HSE06, on the structure from r²SCAN+rVV10 predicts that cubic RhPS (P213) has an ε∞ (HSE06) of 13.77. r²SCANh gives rhombohedral barium tantalum niobium oxide (BaTaNbO6) (R3) an electronic dielectric constant of 3.43, a lowest optical phonon frequency at Γ of 84 cm^-1 and a maximum phonon frequency ω_max at Γ (with NAC) of 826 cm^-1. DFT (r2SCAN) predicts that the (201) surface of Ta2WB2 (P4/mbm) has a surface energy per unit area of 3.4 J m-2. DFT (r2SCAN) predicts that a (10-10)-oriented surface of hexagonal titanium molybdenum zinc carbide (TiMo2ZnC2) (P63/mmc) has an electron work function of 4.2 eV.